DFT (PBEsol) predicts that a neutral N vacancy (site 3 of 3) in Mo5WN3 (P3m1) (36-atom supercell, referenced to the pure elements) has a defect formation energy of 1.5 eV.
DFT (PBEsol) gives substitutional Sc on the Ca site in In2Ag2Ca (Fmmm) (1 of 6 replaced) a lattice constant a of 6.013 Å, a b of 6.022 Å, a c-axis length of 25.22 Å, an average distance from the dopant site to its 16 nearest neighbors of 3.545 Å and a change in average atomic volume of -1.742 %.
r2SCAN+rVV10 gives Y2AuSi2 (P4/mbm) a calculated energy band gap of 0.0 eV.
PBEsol+DMFT predicts that Ba3MnNb2O9 (P-3m1) has a largest long-lived d-shell local moment in the paramagnetic state of 4.796 μ_B and a maximum short-time (τ = 0) d-shell moment of 4.817 μ_B.